Simulation summary

When Ba1 La3 (R-3m, no. 166) is calculated with r2SCAN+SOC (remark: doubtful: it includes the strain energy of another functional's geometry), the formation energy is 0.10 eV per atom.

When In5 Ni1 Pd6(001) surface (Immm, no. 71) (film thickness 19.4 Å) is calculated with BEEF-vdW (remark: doubtful: it includes the strain energy of another functional's geometry), the surface energy is 0.68 J/m².

When Fe substituting for Cu in SrCuO2 (Cmcm) (1 in 8) is calculated with r²SCAN, the density of states within about 0.4 eV of the Fermi level is 0.142 states/eV per atom, the spin polarisation near the Fermi level is 18.25 %, the net spin moment of the cell is 2.934 μB and the largest spin moment on one atom is 2.770 μB.

When As2 Ga3 Sb1(110) surface (Cmc21, no. 36) (film thickness 4.0 Å) is calculated with HSE06, the mean distance to the nearest neighbour is 2.440 Å, the distance between the film's outermost nuclei is 3.181 Å and the shortest distance between two atoms is 2.404 Å.

We ran r²SCAN on O4 Ru1 Zn1(001) surface (P2/c, no. 13) (film thickness 7.5 Å) and found that its surface energy is 1.05 J/m².

We ran r2SCANh on a Sn dopant on an In site (SnIn) in Al5 As5 In1 P1 (P3m1, no. 156) (1/4 substitution) and found that its theoretical gap between filled and empty levels is 0.000 eV.

We ran WC on Te substituting for Br in a sheet of LuOBr (12.5% Te) (remark: doubtful: the moment doesn't fit the electron count, so bands are partly filled on this k-mesh) and found that its net spin moment of the cell is 0.778 μB and its largest spin moment on one atom is 0.255 μB.

We ran HSEsol on a neutral Mg vacancy in Mg2Sc3Ni3 (P63/mcm) (32-atom cell) and found that its density of states within about 0.4 eV of the Fermi level is 0.593 states/eV per atom.

We ran HSE06 on K2 Pb1 Se1 Te1(010) surface (P21/m, no. 11) (film thickness 11.3 Å) and found that its theoretical band gap is 1.94 eV.

We ran HSE06+D3 on Ge3 S4 Se4 Si1 (P1, no. 1) and found that its theoretical band gap is 3.21 eV.

We ran r2SCAN+SOC on a Cd dopant on a Ga site (CdGa) in Al3 Ga2 Ru1 Sc3 (P31m, no. 157) (1/6 substitution) and found that its density of states within about 0.4 eV of the Fermi level is 0.548 states/eV per atom.

We ran r²SCAN on a neutral vacant O site (VO) (site 2 of 3) in In1 La3 O3 (C2/m, no. 12) (periodic cell with 28 atoms) (remark: doubtful) and found that its density of states within about 0.4 eV of the Fermi level is 0.258 states/eV per atom.

When Cl4 Cs2 F2 Mn1 (I4/mmm, no. 139) is calculated with r²SCAN, the volume is 27.8 Å³ per atom.

We ran PET-OMAD-S (machine-learned potential) on Al2 C2 Nb1 Zr3 (P3m1, no. 156) and found that its formation energy is -0.68 eV per atom.

We ran vdW-DF2 on La3YPtCu3 (Pmm2) and found that its density of states within about 0.4 eV of the Fermi level is 1.008 states/eV per atom and its energy of mixing from Y4PtCu3 and La4PtCu3 in the Pmm2 structure is 10.68 meV/atom.

We ran HSE06 on Ag2 Au3 Cu1 In2(010) surface (Cm, no. 8) (film thickness 4.5 Å) (remark: doubtful: it includes the strain energy of another functional's geometry) and found that its surface energy is 0.72 J/m².

When a F dopant on an O site (FO) in infinite-layer barium cuprate (1/16 substitution) is calculated with PBEsol, the density of states within about 0.4 eV of the Fermi level is 0.218 states/eV per atom.

When In substituting for Zr in ZrTe (P-6m2) (1 in 18) is calculated with r2SCAN+SOC (remark: doubtful: it includes the strain energy of another functional's geometry), the substitution energy is 2.96 eV.

When a neutral Cd vacancy (site 1 of 2) in MgCd2Zn5O8 (Pm) (32-atom cell) is calculated with AM05, the net spin moment of the cell is 1.936 μB and the largest spin moment on one atom is 0.465 μB.

When an Al dopant on a Sn site (AlSn) in Au6 Pd1 Sn1 (P-6m2, no. 187) (1/6 substitution) is calculated with PBEsol, the density of states within about 0.4 eV of the Fermi level is 0.336 states/eV per atom.

When a Cr dopant on a Pd site (CrPd) in CdI2-type palladium ditelluride (1/9 substitution) is calculated with r²SCAN, the density of states within about 0.4 eV of the Fermi level is 0.428 states/eV per atom, the spin polarisation near the Fermi level is 3.19 %, the net spin moment of the cell is 3.11 μB and the largest spin moment on one atom is 3.217 μB.

We ran r²SCAN on Cs2 F6 Na1 Ti1 (Fm-3m, no. 225) and found that its largest spin moment on one atom is 0.791 μB.

When Cr1 Pd6 Pt1 (P4/mmm, no. 123) is calculated with r²SCAN, the density of states within about 0.4 eV of the Fermi level is 1.242 states/eV per atom, the spin polarisation near the Fermi level is 40.07 % and the largest spin moment on one atom is 3.438 μB.

When a neutral Ru-on-Pt antisite defect (RuPt) in Ag1 Pt1 Ru2 (Cm, no. 8) (36 atoms per supercell, pure elements as reference) is calculated with MS1 (remark: doubtful: it includes the strain energy of another functional's geometry), the formation energy is 0.56 eV.

We ran r2SCANh on Ag2 Sc2 Se5 Sr2 Te1 (Cm, no. 8) and found that its theoretical band gap is 1.84 eV.

We ran SevenNet-l3i5 (machine-learned potential) on Pt1 Ru1(11-20) surface (P-6m2, no. 187) (film thickness 5.5 Å) and found that its surface energy is 1.82 J/m².

We ran PBEsol on a Br dopant on an O site (BrO) (next to 1 W) in wolframite-type magnesium tungstate (1/16 substitution) (remark: doubtful: differences from other cells or methods may come from unequal k-meshes, smearings or other settings) and found that its largest spin moment on one atom is 0.363 μB.

We ran r²SCAN on Al2 Au8 Mg1 (P-1, no. 2) and found that its lattice constant a is 4.068 Å, its lattice constant b is 6.619 Å and its lattice constant c is 7.594 Å.

We ran r2SCAN+D4+SOC on a neutral Hg-on-S antisite (site 1 of 4) in Hg2Zn5S4Se3 (Cm) (42-atom cell, from the pure elements) (remark: doubtful: it includes the strain energy of another functional's geometry) and found that its formation energy is 4.29 eV.

We ran r²SCAN on a Fe dopant on a Zr site (FeZr) in ferroelectric orthorhombic zirconia (1/8 substitution) and found that its net spin moment of the cell is 4 μB and its largest spin moment on one atom is 3.204 μB.

We ran HSE06 on Ga5 Mn1 Sc6(001) surface (Immm, no. 71) (film thickness 20.8 Å) and found that its density of states within about 0.2 eV of the Fermi level is 0.263 states/eV per atom.

When a neutral native Mg interstitial (Mg(i)) in Au1 F5 Mg1 (P-1, no. 2) (periodic cell with 28 atoms) is calculated with r²SCAN, the largest shift of a host atom is 1.928 Å.